{"formula": "V5Al", "sg": "Cmmm", "xc": "DFT-r2SCAN", "θD from elastic constants [K]": 487.1}
{"formula": "VRh2Ga", "sg": "P4/mmm", "case": "(110) face, d_slab = 3.9 Å", "xc": "DFT-r2SCAN", "specific surface energy [J/m^2]": 2.20}
{"formula": "Mg4Au3Ge", "sg": "C2/m", "xc": "PET-OMat-S (machine-learned potential)", "volume [Å³ per atom]": 18.4}
{"formula": "C40 CrSi2", "sg": "P6_222", "case": "S-for-Cr substitution (S(Cr)), 1/9 substitution", "xc": "r2SCAN+rVV10", "substitution energy E_sub [eV]": 4.83}
{"formula": "Ge5Si", "sg": "P2_1/m", "case": "(001) face, 9.7 Å thick hydrogen-passivated film", "xc": "r2SCAN+SOC", "ionisation energy [eV]": 4.50}
{"formula": "InGa2N2As", "sg": "Imm2", "xc": "DFT-r2SCAN", "formation energy per atom [eV per atom]": -0.18}
{"formula": "Rb2KRhF6", "sg": "Fm-3m", "case": "(110) face, d_slab = 9.4 Å", "xc": "HISS", "calculated Eg [eV]": 5.47}
{"formula": "NaSrBi", "sg": "P-62m", "xc": "LAK", "calculated direct gap Eg,dir [eV]": 0.551}